Calculated properties

Task: estimate the r2SCAN result for silicon incorporated on the germanium sublattice (next to 5 Ge, 2 Mo and 3 W) in orthorhombic ordered W0.2Mo0.8Ge2 in Fmmm (1 in 30).
Answer: a-axis length 4.690 Å, b lattice parameter 8.174 Å, c lattice constant 23.45 Å, mean distance between the dopant and its 10 nearest neighbours 2.696 Å and relative change in volume per atom -0.375 %

Task: estimate the PBEsol result for indium incorporated on the silicon sublattice in hexagonal triiron silicide in P6_3/mmc (16.7% In).
Answer: a-axis length 5.017 Å, c lattice constant 4.111 Å, mean distance between the dopant and its 12 nearest neighbours 2.589 Å and relative change in volume per atom 6.005 %

Q: What does PBEsol give for zinc incorporated on the germanium sublattice in L12 Fe3Ge (1 in 8)?
A: The a-axis length is 3.586 Å, the mean distance between the dopant and its 12 nearest neighbours is 2.532 Å and the relative change in volume per atom is 0.235 %.

Task: estimate the r2SCAN result for trigonal CaMgCu2P2 in P-3m1.
Answer: a-axis length 3.963 Å and c lattice constant 7.358 Å

Task: estimate the r2SCAN result for silver incorporated on the molybdenum sublattice in wolframite-type magnesium molybdate (25% Ag).
Answer: a-axis length 4.660 Å, b lattice parameter 5.659 Å, c lattice constant 4.985 Å, mean distance between the dopant and its 4 nearest neighbours 1.982 Å and relative change in volume per atom 0.679 %

Q: What does PBEsol give for tetragonal SnGeSi2O8 in P-4?
A: The a-axis length is 5.077 Å and the c lattice constant is 7.697 Å.

Task: estimate the r2SCAN result for Ga substituting for Si in Ge3SiC4 in Pm (1 in 4).
Answer: a-axis length 4.626 Å, b lattice parameter 2.860 Å, c lattice constant 7.491 Å, average distance from the impurity site to its closest neighbour 2.058 Å and relative change in volume per atom 1.447 %

Q: What does r2SCAN give for hexagonal BaCuSn in P-6m2?
A: The a-axis length is 4.496 Å and the c lattice constant is 5.165 Å.

Task: estimate the r2SCAN result for hexagonal indium(I) selenide in P6_3/mmc.
Answer: a-axis length 4.145 Å and c lattice constant 11.29 Å

Task: estimate the PBEsol result for rhombohedral Hf3Pd4 in R-3.
Answer: a-axis length 12.33 Å and c lattice constant 5.511 Å

Task: estimate the r2SCAN result for zirconium incorporated on the tungsten sublattice in tetragonal VWCr2 in P4/mmm (1 in 8).
Answer: a-axis length 4.196 Å, c lattice constant 2.979 Å, mean distance between the dopant and its 8 nearest neighbours 2.623 Å and relative change in volume per atom 1.180 %

Task: estimate the r2SCAN result for tetragonal Hf5Zn3 in P4/mmm.
Answer: a-axis length 3.234 Å and c lattice constant 14.57 Å